First-principles data

HSE06 ΔSCF on r²SCAN+rVV10 geometries gives a Si atom (bonded to H and 3 Cl, and to N of the surface) of intact adsorbed SiHCl3 on amorphous Si3N4 with 4.3 NH2 and 4.3 NH per nm² (coverage 0.86 per nm²) (remark: not checked against measurements; one small patch, and a learned potential made the glass; the surface is metastable, as it has a lower form) a core-level Si 2p3/2 binding-energy shift (relative to Si bonded to H and 3 Cl in gaseous SiHCl3) of -2.65 eV. HSE06 ΔSCF on r²SCAN+rVV10 geometries predicts that a Si atom (in SiH3; bonded to 3 H, and to Si of the surface) of reacted Si2H6 (split into ClH3Si (with Cl from the slab, with no bond to the surface) and SiH3 (on Si)) on chlorine-passivated Si(100)-2×1 surface with a single Cl on every dimer atom (coverage 0.85 per nm²) (remark: not checked against measurements; other products may be lower) has a core-level Si 2p3/2 binding-energy shift (relative to Si bonded to 3 H and Si in gaseous Si2H6) of -1.22 eV. PBEsol ΔSCF on r²SCAN+rVV10 geometries gives a Si atom (bonded to 3 C and N; one of 2 alike) of intact adsorbed SiMe3(NHSiMe3) on dried amorphous SiO2, with strained, exposed Si and 1.4 free OH per nm² (coverage 0.69 per nm²) (remark: not checked against measurements; one small patch, and a learned potential made the glass; the surface is metastable, as it has a lower form) a core-level Si 2p3/2 binding-energy shift (relative to Si bonded to N and 3 C in gaseous SiMe3(NHSiMe3)) of 1.18 eV. PBEsol ΔSCF on r²SCAN+rVV10 geometries predicts that a Si atom (bonded to 2 H, and to O of the surface) of intact adsorbed SiH2 on amorphous Al$_{2}$O$_{3}$ surface at a coverage of 7.2 OH per nm² (coverage 0.90 per nm²) (remark: not checked against measurements; one small patch, and a learned potential made the glass; the surface is metastable, as it has a lower form; at best metastable, as a reacted form is lower; a bond of the surface opens) has a core-level Si 2p3/2 binding-energy shift (relative to Si bonded to 2 H in gaseous SiH2) of -3.24 eV. PBEsol ΔSCF on r²SCAN+rVV10 geometries gives a Si atom (in C3H9Si; bonded to 3 C, and to O of the surface) of the adsorbed product of the step SiMe3(NMe2) → SiMe3* + NMe2* on Ru(0001), with a quarter layer of O in hcp hollows (2×2) (coverage 0.99 per nm²) (remark: not checked against measurements; the product may have lower forms) a core-level Si 2p3/2 binding-energy shift (relative to Si bonded to N and 3 C in gaseous SiMe3(NMe2), after adding the adsorbate-free surface's work function) of 0.11 eV. HSE06 ΔSCF on r²SCAN+rVV10 geometries predicts that a Si atom (in C2H6Si; bonded to 2 C, and to 2 O of the surface) of the adsorbed product of the step O-H* + O-SiMe2(NMe2)* → (O)2SiMe2* + HNMe2 (earlier: SiMe2(NMe2)2 binds at O-H and loses NMe2 as HNMe2) on amorphous InGaZnO4 with 6.9 OH per nm² (coverage 0.86 per nm²) (remark: not checked against measurements; one small patch, and a learned potential made the glass; the surface is metastable, as it has a lower form; the product may have lower forms) has a core-level Si 2p3/2 binding-energy shift (relative to Si bonded to 2 N and 2 C in gaseous SiMe2(NMe2)2) of -0.36 eV. r²SCAN ΔSCF on r²SCAN+rVV10 geometries gives a Si atom (in C3H9OSi; bonded to O and 3 C) of reacted SiMe3(OMe) (split into C3H9OSi (on Al and Ru) and CH3 (on Al and Ru)) on pristine RuAl(110) (coverage 1.00 per nm²) (remark: not checked against measurements; other products may be lower) a core-level Si 2p3/2 binding-energy shift (relative to Si bonded to O and 3 C in gaseous SiMe3(OMe), after adding the adsorbate-free surface's work function) of -0.51 eV, an initial-state part of the Si 2p3/2 shift (relative to Si bonded to O and 3 C in gaseous SiMe3(OMe), after adding the adsorbate-free surface's work function) of 1.32 eV and a final-state (screening) part of the Si 2p3/2 shift (relative to Si bonded to O and 3 C in gaseous SiMe3(OMe), after adding the adsorbate-free surface's work function) of -1.83 eV. PBEsol ΔSCF on r²SCAN+rVV10 geometries gives a Si atom (in SiH; bonded to H, and to 4 Mo of the surface) of reacted SiH2 (split into SiH (on Mo) and H (on Mo)) on clean Mo(110) surface (coverage 0.89 per nm²) (remark: not checked against measurements; other products may be lower) a core-level Si 2p3/2 binding-energy shift (relative to Si bonded to 2 H in gaseous SiH2, after adding the adsorbate-free surface's work function) of -4.82 eV.